We ran PBEsol+U on Ir4ScSr [#216] and found that its calculated band gap is 0.0 eV.
When Ir3NiLa4 [#6] is calculated with GGA-PBEsol, the calculated band gap is 0.0 eV.